ωB97M-V/SMD//B3LYP-D4 run on aqueous Si–N bond cleavage by HF and H₃O⁺ at a Si(NH₂)-NH corner site of the Si₄(NH)₆ cage model of silicon nitride (other corners H-terminated), extra explicit H2O: 3, etchant: 1 mol/L, preassociated, pathway: direct, no adduct (remark: this method missed its lab check; the change with temperature is unreliable; ωB97M-V's Si-N barriers are far below those from measured etch rates) finished: Gibbs energy of activation at 80 °C taken as the largest increase from the reactants or any preceding minimum = 14.2 kJ mol⁻¹, base-10 logarithm of the per-bond Eyring rate in s⁻¹ at 80 °C and a pre-associated etchant concentration of 1 mol L⁻¹ = 10.8
ωB97M-V/SMD//B3LYP-D4 run on H₂PO₄⁻-assisted hydrolysis of the Si–N bond in Si(NHSiH₃)₂(NH₂)-NH₂ (a silicon nitride cluster model) in aqueous solution, associative attack at 1 molar etchant, with 3 more water molecules included explicitly (remark: this method missed its lab check; the change with temperature is unreliable; ωB97M-V's Si-N barriers are far below those from measured etch rates) finished: Gibbs energy of activation at 80 °C taken as the largest increase from the reactants or any preceding minimum = 51.2 kJ mol⁻¹, log10 of the pseudo-first-order Eyring rate constant per bond in s⁻¹ at 80 °C and 1 mol/L etchant = 5.3, Gibbs energy of activation at 160 °C taken as the largest increase from the reactants or any preceding minimum = 60.9 kJ mol⁻¹, log10 of the pseudo-first-order Eyring rate constant per bond in s⁻¹ at 160 °C and 1 mol/L etchant = 5.6
ωB97M-V/SMD//B3LYP-D4 run on Si-N bond breaking by H2O in the water-solvated Si(CH₃)₂(NH₂)-NHSiH₃ cluster model of SiCN, microsolvated by 3 additional waters, in pure water, direct adduct-free channel (remark: this method missed its lab check; the change with temperature is unreliable; a lower path may exist; ωB97M-V's Si-N barriers are far below those from measured etch rates) finished: Gibbs energy of activation at 80 °C taken as the largest increase from the reactants or any preceding minimum = 126.7 kJ mol⁻¹, common logarithm of the transition-state theory (TST) rate per bond per second in pure water at 80 °C = -5.9, Gibbs energy of activation at 160 °C taken as the largest increase from the reactants or any preceding minimum = 140.7 kJ mol⁻¹, common logarithm of the transition-state theory (TST) rate per bond per second in pure water at 160 °C = -4.0
ωB97M-V/SMD//B3LYP-D4 run on Si–O scission by OH⁻(aq) in the Si(OH)₃-OGe(OH)₃ cluster representing the oxide of SiGe, associative attack at 1 molar etchant, with 3 more water molecules included explicitly (remark: this method missed its lab check; the change with temperature is unreliable) finished: Gibbs energy of activation at 80 °C taken as the largest increase from the reactants or any preceding minimum = 49.7 kJ mol⁻¹, log10 of the pseudo-first-order Eyring rate constant per bond in s⁻¹ at 80 °C and 1 mol/L etchant = 5.5